Simulation summary

[r2SCAN meta-GGA] YCuSi in P6₃/mmc, #194: average formation energy E_f for a vacancy set = 2.11 eV
[HSE06+D3] W4Sb(N2)(N3)23 in P1, no spin: formation enthalpy = 0.7 eV atom⁻¹
[RPBE] Co₄Ga₃Ge in Im-3m, #229, (110)-oriented surface: DFT (RPBE) adsorption energy for H* = -0.24 eV, DFT (RPBE) adsorption energy for S* = -1.08 eV, RPBE adsorption energy of H relative to that of S = 0.84 eV
[r2SCAN meta-GGA] TiAg2Al5 in I4/mmm: density = 5.17 g cm⁻³, E_compound − E_competing phases = 32 meV atom⁻¹, E_coh = 3.76 eV atom⁻¹, electronic DOS g(EF) = 0.21 per eV per atom
[r2SCAN meta-GGA] KGd(CO₃)₂ in C2/c, #15, (10-1)-oriented surface (remark: perhaps lowered by a distortion): E_surf = 0.3 J/m^2
[r2SCAN+rVV10] Sr₃C₁₄O₃ in P2₁, #4: volume per atom = 11 A^3/atom
[r2SCAN+rVV10] Li₂Cr₂O₇ (lithium dichromate) in C2/c, #15: volume per atom = 13 A^3/atom
[DFT-LDA] ScPt₅Ge in P4/mmm, #123: density = 16.72 g cm⁻³, E_compound − E_competing phases = -32 meV atom⁻¹, electronic DOS g(EF) = 0.37 per eV per atom
[r2SCAN meta-GGA] Na2LiSi2B6 in P-3m1: bulk modulus B0 = 70 GPa
[r2SCAN meta-GGA] Zr₃Sb in P4₂/n, #86: volume per atom = 23 A^3/atom
[HSE06+D3] Cd₅SeS₄ in R3m, #160: formation enthalpy = -0.7 eV atom⁻¹
[r2SCAN+rVV10] Tc₃Sb₃As₄ in Im-3m, #229: net magnetic moment μ = 0.0 μB per atom